V$_{3}$Zn$_{2}$N in P4$_{1}$32, geometry optimized at the r²SCAN level by PBEsol + Boltzmann transport with a constant mean free path (remark: the same calculation in r2SCAN missed its lab check) => Hall carrier concentration n$_{H}$ at 295 K (from the magnitude of the mean R$_{H}$) 0.345 ×10²² cm⁻³, Hall mobility at 295 K normalized to a 1 nm mean free path 4.36 cm²/(V s)
amorphous Al2O3 with 7.2 OH per nm², reaction tBuCOOH → O2CtBu* + H* (by O-H scission; tBuCOOH = pivalic acid), 1.11 nm² cell by r2SCAN+rVV10 (remark: not checked against measurements; one patch of a glass that a learned potential made; the slab has a lower form) => energy change from isolated reactants to adsorbed products, surface annealed -1.62 eV
clean amorphous InGaZnO$_{4}$, Zn atom (bonded to 2 Cl, and to 2 O of the surface) of intact adsorbed ZnCl2, coverage = 0.86/nm2 by r2SCAN ΔSCF on r2SCAN+rVV10 geometries (remark: its lab check passed, but had no case like this; one small patch, and a learned potential made the glass; its calibration, in a metal, may not carry over) => E$_{B}$(Zn 2p3/2) (adsorbate-free surface E$_{vac}$ = 0, calibrated to one experimental line) 1028.38 eV
ZrO$_{2}$ (Pca2₁) doped with Ti at 6.25% of the cation sublattice, zero stress, single Zr$_{30}$Ti$_{2}$O$_{64}$ SQS, lowest-energy unconstrained switching path found, 32 f.u. reversed by LDA (remark: not checked against measurements; the saddle is unconfirmed) => polarization switching barrier 30.6 meV per formula unit
OH-terminated amorphous SiO$_{2}$ (4.1 OH nm⁻²), acetic acid adsorbed, A = 1.45 nm², P = 10 Pa by transition-state theory on ωB97M-V//r2SCAN+rVV10 (remark: not checked against measurements; one patch of a glass that a learned potential made; the slab has a lower form) => log10(equilibrium coverage) of the molecularly adsorbed species at 250 °C, as a fraction of sites and with reactions neglected -4.1
pair of neutral O and Xe atoms in vacuum, lowest state found, referenced to the free atoms by scalar-relativistic Hartree-Fock (remark: not checked against measurements) => pair interaction energy at an interatomic distance of 1.8 Å 3.358 eV, pair interaction energy at an interatomic distance of 2 Å 2.811 eV, pair interaction energy at an interatomic distance of 2.2 Å 1.664 eV, pair interaction energy at an interatomic distance of 2.4 Å 0.940 eV, pair interaction energy at an interatomic distance of 2.6 Å 0.514 eV, pair interaction energy at an interatomic distance of 2.8 Å 0.274 eV
the gas-phase ion-pair formation e⁻ + BaMe → Ba⁺ + CH3⁻ + e⁻ by r2SCAN-D4//ωB97X-D3(BJ) (remark: not checked against measurements) => thermodynamic energy threshold E$_{thr}$ at 0 K 7.09 eV
ZnO, zinc vacancy paired with an aluminum-on-zinc substitution, charge 0, spin 1/2, about C1 symmetry, nucleus: O with 4 Zn at 1.96 to 1.99 Å, 3.0 Å from the atom with the most spin by DD-PBE0 on HSE06 geometries => ¹⁷O hyperfine coupling (A$_{xx}$ + A$_{yy}$ + A$_{zz}$)/3 -4.14 MHz, ¹⁷O axial hyperfine parameter b with A∥ = a + 2b -6.06 MHz, quadrupolar coupling constant χ of oxygen-17 -0.60 MHz, spin density integrated over the atom's Voronoi cell 0.033 electrons
Co(CO)/CoSi(100) adsorption system (Co/Si-terminated, precovered with 12.8 Si atoms nm⁻²), slab cell with a surface area of 1.17 nm² by r2SCAN+rVV10//rev-vdW-DF2 (remark: the same calculation in rev-vdW-DF2 missed its lab check on clean surfaces; the energy of spin polarization is rev-vdW-DF2's; the slab's lower magnetic state isn't used) => ΔΔE_ads vs. clean surface (positive = weaker binding) -1.07 eV
As_2O≡Ga• defect near the interface of Al$_{2}$O$_{3}$ on cation-ended In$_{0.5}$Ga$_{0.5}$As(001), 0.5 Å into the In0.5Ga0.5As from interface 1, the upper cation-terminated (001) face of In0.5Ga0.5As against Al2O3, total charge 0, reaction: Ga• + H2 → Ga-H + H by LC-ωPBE + transition-state theory with a kT/h prefactor (remark: one path at one site in one model; the released atom ends up bonded, not free; not checked against measurements) => log10 of the ZPE-corrected forward rate constant in s⁻¹ at 125 °C 1.6, log10 of the ZPE-corrected forward rate constant in s⁻¹ at 400 °C 6.5
a-HfO$_{2}$/a-InGaZn$_{4}$O$_{7}$ interface with a nearby oxygen vacancy, distance from interface 1 into the amorphous InGaZn$_{4}$O$_{7}$: 6.7 Å by HISS (remark: one site in one model; one charge is only metastable; the glass itself may hold the carrier; a lower structure may be missing; the same calculation in HSE06 missed its lab check) => (+2/0) charge transition level above the VBM of amorphous InGaZn$_{4}$O$_{7}$ 3.54 eV
[WO$_{2}$(C$_{2}$H$_{5}$O$_{2}$)(OH)(H$_{2}$O)](aq), distorted octahedral, singlet, ligand bound by 1 alcohol O and 1 alcohol OH, protonated at coordinated alcohol O; ligand, in any protonation state: ethylene glycol by B3LYP-D4/C-PCM with no outer waters => bond length from W to the ligand's alcohol O 1.936 Å, bond length from W to the ligand's alcohol OH 2.359 Å, length of the terminal W–oxo bond 1.739 angstrom, W–O(hydroxide) bond distance 1.935 angstrom, W–O distance to the aqua ligand 2.388 angstrom